gas-phase proton-transfer reaction WCl₆ + HBr → WBrCl₅ + HCl / ωB97X-D3(BJ) / internuclear separation of the reacting W–Cl bond in the first reactant: 2.27 angstrom / Mayer bond order of the reacting W-Cl bond in the first reactant: 1.17 / Hirshfeld stockholder charge of the first reactant's tungsten atom: 0.57 e / R_H–Br (reacting bond in reactant 2): 1.42 angstrom / MBO of the reacting H–Br bond in reactant 2: 0.99
WO₂(CH₃O)Cl + CH₃OH → WO₂(CH₃O)₂ + HCl protolysis transition state in the gas phase, singlet path / ωB97X-D3(BJ) / r(W–Cl) for the bond being broken: 2.84 angstrom / bond order (Mayer) of the W–Cl bond undergoing cleavage: 0.32 / r(H–O) for the bond being broken: 1.30 angstrom / bond order (Mayer) of the H–O bond undergoing cleavage: 0.30 / W···O separation in the nascent bond: 1.99 angstrom / Mayer bond order of the forming W-O bond: 0.73
gas-phase proton-transfer reaction WO₂Cl₂ + CH₃CH₂OH → WO₂(CH₃CH₂O)Cl + HCl / ωB97X-D3(BJ) / internuclear separation of the reacting W–Cl bond in the first reactant: 2.25 angstrom / Mayer bond order of the reacting W-Cl bond in the first reactant: 1.09 / Hirshfeld stockholder charge of the first reactant's tungsten atom: 0.78 e / R_H–O (reacting bond in reactant 2): 0.96 angstrom / MBO of the reacting H–O bond in reactant 2: 0.98
gas-phase proton-transfer reaction WO₂Cl₂ + H₂O₂ → WO₂(OOH)Cl + HCl / ωB97X-D3(BJ) / internuclear separation of the reacting W–Cl bond in the first reactant: 2.25 angstrom / Mayer bond order of the reacting W-Cl bond in the first reactant: 1.09 / Hirshfeld stockholder charge of the first reactant's tungsten atom: 0.78 e / R_H–O (reacting bond in reactant 2): 0.97 angstrom / MBO of the reacting H–O bond in reactant 2: 0.98